Mo2N [P63/mmc] / revTPSS / density of states within about 0.2 eV of the Fermi energy: 0.803 states/eV per atom
Ti2Si [Immm] / PBEsol / density of states within about 0.2 eV of the Fermi energy: 0.735 states/eV per atom / average Fermi velocity: 2.650 10⁵ m/s / Drude ħω_p (rms average over x, y and z): 3.301 eV / direction-averaged resistivity scaling figure of merit (ρ0λ): 16.30 10⁻¹⁶ Ω m²
ZrWS2Te2 [P3m1], at 4 GPa / HSE06 / density of states within about 0.2 eV of the Fermi energy: 0.235 states/eV per atom
Ni3Al [Fm-3m] / optPBE-vdW / density of states within about 0.2 eV of the Fermi energy: 0.745 states/eV per atom / average Fermi velocity: 2.975 10⁵ m/s
Sn2Cd2STe2Se [Pm] / HSE06 / density of states within about 0.2 eV of the Fermi energy: 0.109 states/eV per atom
Ag5Sn [P-62m], -2% (0001) biaxial strain / HSE06 / density of states within about 0.2 eV of the Fermi energy: 0.269 states/eV per atom / mean biaxial stress (tension positive): -3.641 GPa
In2Se [P-3m1] / HSEsol+SOC / density of states within about 0.2 eV of the Fermi energy: 0.279 states/eV per atom / average Fermi velocity: 7.097 10⁵ m/s
HfV2O [Cmmm] / PBEsol / density of states within about 0.2 eV of the Fermi energy: 1.054 states/eV per atom / average Fermi velocity: 2.106 10⁵ m/s / near-EF spin polarization: 3.64 % / maximum site-projected spin moment: 0.118 μ_B
BaInGa3 [I-4m2], +3% (001) biaxial strain / r2SCAN-L / density of states within about 0.2 eV of the Fermi energy: 0.307 states/eV per atom / energy relative to the unstrained structure: 9.535 meV per atom / mean biaxial stress (tension positive): 1.968 GPa
Ti2V2Ir [I4/mmm] / HSE06 / density of states within about 0.2 eV of the Fermi energy: 0.669 states/eV per atom
CaHf2Ir2 [I4/mmm], lattice parameters set to CaNb2Ir2 values / rSCAN / density of states within about 0.2 eV of the Fermi energy: 0.659 states/eV per atom
Zr2CO [R-3m], at 4 GPa / HSE06 / density of states within about 0.2 eV of the Fermi energy: 0.232 states/eV per atom / average Fermi velocity: 7.679 10⁵ m/s
Ag5AuIn2 [I4/mmm] / WC / density of states within about 0.2 eV of the Fermi energy: 0.306 states/eV per atom
TiTa2Ru3 [P4/mmm] / r2SCAN / density of states within about 0.2 eV of the Fermi energy: 0.870 states/eV per atom
Ca2AgCd [P4/mmm], lattice parameters set to Ca2AgIn values / PBEsol / density of states within about 0.2 eV of the Fermi energy: 0.777 states/eV per atom / average Fermi velocity: 5.188 10⁵ m/s / Drude ħω_p (rms average over x, y and z): 5.972 eV / ħω_p,ab: 6.031 eV / Drude plasma energy ħω_p along the c axis: 5.851 eV / direction-averaged resistivity scaling figure of merit (ρ0λ): 10.07 10⁻¹⁶ Ω m²
BaCu4As2 [Cmmm], +1.2% (100) biaxial strain / r2SCAN+SOC / density of states within about 0.2 eV of the Fermi energy: 0.365 states/eV per atom